Simulation summary

Formula & Case & Functional & Remark & Result \\
\hline
atomic H adsorbed on Co/Si-terminated CoSi(100) precovered with 3.4 CH2CHCH2 per nm² & 1.17 nm² cell & r2SCAN+rVV10//rev-vdW-DF2 & the same calculation in rev-vdW-DF2 missed its lab check on clean surfaces; the slab's lower magnetic state isn't used & formation energy (against H2(g)) -0.30 eV; change in adsorption energy from the clean surface (positive if weaker) -0.02 eV \\
atomic H adsorbed on Al/Rh-terminated RhAl(110) precovered with 15.8 Al per nm² & 1.01 nm² cell & r2SCAN+rVV10//rev-vdW-DF2 & the same calculation in rev-vdW-DF2 missed its lab check on clean surfaces; the surface itself rearranges & formation energy (against H2(g)) 0.00 eV; change in adsorption energy from the clean surface (positive if weaker) 0.60 eV \\
Ge_i near the HfO$_{2}$/SiO$_{2}$/Si$_{0.75}$Ge$_{0.25}$(001) interface (Si$_{0.75}$Ge$_{0.25}$ strained to Si) & 0.3 Å into the Si0.75Ge0.25 from interface 4, the lower (001) face of Si0.75Ge0.25 against SiO2, bonded to 3 Ge + 2 Si at charge +2, bonded to 1 Ge + 1 H + 1 Si at charge -1, Fermi level at the VBM of Si0.75Ge0.25, against Ge & HSE06 & one site in one model; not checked against measurements & formation energy (charge +2) 2.58 eV; formation energy (charge +1) 2.55 eV \\
CH adsorbed on Rh(211) precovered with 5.6 C per nm² & 1.07 nm² cell & r2SCAN+rVV10//rev-vdW-DF2 & the same calculation in rev-vdW-DF2 missed its lab check on clean surfaces; the layer rearranges into a lower form than its reference; the slab's lower magnetic state isn't used & formation energy (against CH4(g) and H2(g)) 0.75 eV; change in adsorption energy from the clean surface (positive if weaker) 0.25 eV \\
atomic H adsorbed on Si-terminated tetragonal WSi2(112) precovered with 12.1 O per nm² & 1.24 nm² cell & RPBE//rev-vdW-DF2 & the same calculation in rev-vdW-DF2 missed its lab check on clean surfaces; the surface itself rearranges; the layer rearranges into a higher form than its reference, and a lower one may exist; may include a further rebuilding of the surface & formation energy (against H2(g)) 0.07 eV; change in adsorption energy from the clean surface (positive if weaker) 0.59 eV \\
adsorbed SiHCl$_{2}$ on the silicon-terminated (10-12) surface of NbSi$_{2}$ already bearing 7.8 CH$_{3}$ per square nanometer & 1.53 nm² cell & rev-vdW-DF2 & this method missed its lab check on clean surfaces; the surface itself rearranges; may include a further rebuilding of the surface & formation energy (against HCl(g), SiH4(g) and H2(g)) -1.83 eV; change in adsorption energy from the clean surface (positive if weaker) 0.66 eV \\
near-interfacial O_i defect in a heterostructure of a-Al$_{2}$O$_{3}$ on bixbyite In$_{2}$O$_{3}$(001) & 0.4 Å into the amorphous Al2O3 from interface 2, bonded to 2 Al + 1 In at charge +2, bonded to 4 Al at charge -2, Fermi level at the VBM of bixbyite In2O3, against O2 molecules & r2SCAN & one site in one model; its depth differs with its charge; not checked against measurements & formation energy (charge -2) 4.34 eV \\
atomic H adsorbed on Ni/Si-terminated NiSi(111) precovered with 1.9 Me-amd per nm² & 1.54 nm² cell, Me-amd: N,N'-dimethylacetamidinate & RPBE//rev-vdW-DF2 & the same calculation in rev-vdW-DF2 missed its lab check on clean surfaces; the search may have missed a lower arrangement of the layer & formation energy (against H2(g)) -0.45 eV \\